Calculated properties

According to transition-state theory on r²SCAN+rVV10, the reaction Ge-S + NH3 → Ge-NH2 + H-S of one molecule with one Ge-S bond in GeS2 (amorphous) (one scissile bond of 2.14 Å selected for a low-lying transition state, with 3 S around the target Ge and 2 Ge around the leaving S, whose other bond is at 100° to it) (remark: not checked against measurements; a learned potential made the glass; the attacked bond doesn't fully break; no tunnelling or back reaction) has a log₁₀ A (pre-exponential factor A in s⁻¹, with zero-point correction, 900 °C) of 13.5.